With PET-MAD-S 1.6 (machine-learned potential), we obtain for Hf5SnC6 (P-62m) (remark: doubtful: the cell and its end members may not have kept one structure) a ΔH_mix relative to SnC (P63mc) and HfC (P63mc) of 64.55 meV atom⁻¹.